formula  system  method  remark  result
Si(111) saturated with one H on every outermost Si atom  reaction Si-H* + MoO2Cl2 → Si-MoO2Cl* + HCl (ligand exchange on a hydrogen-ended surface), 1.15 nm² cell  r²SCAN+rVV10  -  H-Cl distance at the transition state (a bond that the reaction forms) 1.44 Å; Mo-Si distance at the transition state (a bond that the reaction forms) 2.77 Å; Si-H distance at the transition state (a bond that the reaction breaks) 2.03 Å; Mo-Cl distance at the transition state (a bond that the reaction breaks) 2.64 Å; lower bound on the transition state's imaginary frequency 312 cm-1
Al solute at the Rh Σ5(210)[001] STGB (fcc)  substituting for Rh, 3.1 solute atoms per nm²  r²SCAN + Landauer transport  this method missed its lab check on pure metals' clean boundaries; may not be converged  specific resistance added to the clean boundary's 0.216 fΩ m²; specific resistance 0.525 fΩ m²; mean electron reflection probability 55.3 %; Landauer conductance per area 1.053 ×10¹⁵ S/m²